DFT results

crystal & space group & system & lab value & theory & remark & result \\
\hline
Fe10GaB3 & Fm-3m & (100) surface & - & r²SCAN & - & surface energy 2.4 J/m2 \\
Cr$_5$Ba$_5$O$_{14}$ & P$\bar{3}$m1 & - & - & r2SCAN+U & - & shear modulus 55 GPa; Young's modulus 141 GPa \\
boron carbide & Cm & - & - & r²SCAN & - & lattice thermal conductivity in its best direction at 300 K by the Boltzmann equation in r2SCAN 167.76 W/(m K) \\
gallium nitride & - & - & shear modulus = 118 GPa, Young's modulus = 308 GPa (single crystal) & GGA-PBEsol & - & shear modulus 107 GPa; Young's modulus 271 GPa \\
Na2Ca2Si5O13 & P-1 & - & - & DD-r2SCANH & - & calculated band gap 8.7 eV \\
Ru$_2$CaC$_2$ & C2/m & - & - & r²SCAN & - & net moment 0.0 μB/atom \\
double perovskite Ba2YSbO6 & Fm-3m & - & - & r²SCAN & - & calculated band gap 4.8 eV \\
InZnAgTe$_3$ & I$\bar{4}$2d & - & - & HSE & - & net moment 0.0 μB/atom \\
AlGaAg$_2$Se$_2$S$_2$ & C2 & - & - & r²SCAN & - & net moment 0.0 μB/atom \\
Al$_3$ZnSr$_2$ & Cm & - & - & GGA-PBEsol & - & calculated band gap 0.0 eV \\
TbNd & P6$_3$/mmc & - & - & r²SCAN & 4f moments left out; the magnetic order is undecided & net moment 0.0 μB/atom \\
HgPt$_5$P & P4/mmm & - & - & a learned potential, quasi-harmonic to first order, on a structure that the potential relaxed and DFT didn't & - & thermal expansion along c at 300 K by a learned potential 9.9 10⁻⁶/K \\
NbTaMgBa$_3$O$_9$ & P3m1 & - & - & r2SCAN with the gap of HSE06, with independent particles & - & highest principal long-wave refractive index 2.07; energy of the single oscillator that stands for its dispersion 9.0 eV \\
InZnPS & R3m & - & - & derived from AMSET without the carriers' screening of phonons (r2SCAN's bands fitted to HSE06's, with spin-orbit coupling), and from the phonons' Boltzmann equation (r2SCAN+rVV10) & - & peak figure of merit with holes at 600 K for the lattice scaled from 300 K 0.113 \\
TiSc$_4$N$_5$ & C2/m & - & - & r²SCAN & - & net moment 0.0 μB/atom \\
YSb$_3$S$_6$ & P2$_1$/m & - & - & r2SCAN, on the structure from r2SCAN+rVV10, of the electrons alone, at long wavelengths & - & refractive index in r2SCAN 2.993; birefringence in r2SCAN 0.440 \\
beta-GaSe & P63/mmc & - & - & derived from AMSET without the carriers' screening of phonons (r2SCAN's bands fitted to HSE06's, with spin-orbit coupling), and from the phonons' Boltzmann equation (r2SCAN+rVV10) & - & peak figure of merit with electrons at 600 K for the lattice scaled from 300 K 0.192 \\
BiPd2O4 & P-1 & (10-1) surface & - & r²SCAN & - & surface energy 1.1 J/m2 \\
MgSiAsP & I2$_1$2$_1$2$_1$ & - & - & r²SCAN & - & volume 22 Å³/atom \\
La$_3$NS$_3$ & Pnma & - & - & r²SCAN & - & density 5.14 g/cm³; energy above competing phases -24 meV/atom; cohesive energy 5.98 eV/atom \\
MgZn2-type Re$_2$Y & - & - & formation enthalpy = -32.45 kcal/mol, or -0.4691 eV/atom (298 K) & r²SCAN & - & energy of formation -0.2 eV/atom \\
ScZr3N & Pm-3m & wavelength: 633, thickness: 10 & - & PBEsol, from the optical spectrum & - & plasma energy of the free electrons 3.73 eV \\
Ta$_2$Cu$_2$O$_7$ & P$\bar{1}$ & - & - & r2SCAN+U & the magnetic order is undecided & net moment 0.1 μB/atom \\
Ni$_4$Bi$_3$LaO$_{12}$ & P1 & (1 1 $\bar{2}$) surface plane & - & r2SCAN+U & may be polar & surface energy 1.1 J/m2 \\
Au4Cd10As & R-3m & (01-12) surface & - & r²SCAN & - & surface energy 0.6 J/m2 \\
TaMgLaSrO$_6$ & Pc & (0 0 1) surface plane & - & r2SCAN+rVV10 & - & surface energy 1.6 J/m2 \\
C4N6 & Cmce & - & - & DD-r2SCANH & - & excess of the least direct gap over the band gap by DD-r2SCANH 0.00 eV \\
CaGeSe$_2$ & R$\bar{3}$m & - & - & r2SCAN+rVV10 & - & energy of formation -1.2 eV/atom \\
ZnBeSi$_2$As$_4$ & I$\bar{4}$ & - & - & r²SCAN & - & lattice thermal conductivity in its best direction at 300 K by the Boltzmann equation in r2SCAN 40.61 W/(m K) \\
Pd$_8$Pu & I4/mmm & - & - & r²SCAN & the magnetic order is undecided & largest atomic moment 4.09 μB; magnetisation 0.00 T; size of the spin polarisation at Fermi level 0.00 %; lead of parallel spins over the best other order -1 meV per magnetic atom \\
FeMoB & Pnma & - & - & r2SCAN+DMFT at 600 K with a fixed double counting & - & resistivity's change with a tenth of the assumed scattering rate 30 %; paramagnet's electronic thermal conductivity at 600 K by DMFT 14.6 W/(m K) \\
SnNa$_4$O$_3$ & Cc & - & - & HSE & - & calculated band gap 2.6 eV \\